First-principles data

GGA-PBEsol run on Mg4Te3Se (Cm, No. 8) finished: orientationally averaged effective hole mass (harmonic average) = 0.498 m₀, Voigt–Reuss–Hill shear modulus = 11.83 GPa, Young's modulus (Voigt–Reuss–Hill average) = 32.18 GPa, highest Gamma-point phonon wavenumber of the calculated cell = 286.2 1/cm, MgTe–MgSe mixing energy (P63mc endmembers as reference) = 14 meV per atom, polycrystalline Poisson's ratio ν (Hill average) = 0.360
GGA-PBEsol run on HfSnS4 (I-4, No. 82) finished: cell length a = 5.652 Å, unit-cell edge length c = 10.39 Å, mass density = 4.257 g/cm3, mean NN distance = 2.391 Å
AM05 run on TaRuNiAl (P4mm, No. 99) finished: E_form = -0.44 eV atom⁻¹
GGA-PBEsol run on PdPt3 (Pm-3m, No. 221) finished: atomic volume = 14.9 Å3/atom
PET-OMat-S+D3(BJ) (machine-learned potential) run on rock-salt barium sulfide (Fm-3m, No. 225) finished: directionally averaged lattice thermal conductivity κL at 300 K = 7.311 W/(m K), mean phonon thermal conductivity κph at 300 K, excluding phonon-isotope scattering = 7.358 W/(m K)
PW91 run on hexagonal lanthanum oxysulfide (P-3m1, No. 164), +3% biaxial strain in the (0001) plane finished: orientationally averaged effective hole mass (harmonic average) = 2.038 m₀
PET-MAD-S 1.6+D3(BJ) (machine-learned potential) run on GaBP2 (R3m, No. 160) finished: Voigt–Reuss–Hill shear modulus = 82.57 GPa, Young's modulus (Voigt–Reuss–Hill average) = 199.7 GPa, elastic constant C11 = 216.8 GPa, elastic constant C12 = 51.69 GPa, elastic constant C13 = 52.71 GPa, elastic constant C33 = 292.4 GPa
PET-OMat-S (machine-learned potential) run on lead sulfide (P6_3/mmc, No. 194) finished: E − E_rocksalt = 54.29 meV per atom
r2SCAN meta-GGA run on rock-salt ScS (Fm-3m), at 2 GPa (remark: without LO-TO splitting) finished: highest optical phonon frequency at Γ = 328 1/cm
r2SCAN meta-GGA run on HfTaCN (P4/mmm, No. 123) finished: E_form = -1.27 eV atom⁻¹
GGA-PBE run on niningerite (magnesium sulfide) finished: me* = 0.34 m₀
GGA-PBEsol run on sodium indate (R-3m, No. 166), +3.6% biaxial strain in the (0001) plane, other dimensions held finished: mean NN distance = 2.311 Å, smallest first-neighbour distance of oxygen = 2.243 Å, longest O–neighbour distance in the first coordination sphere = 2.514 Å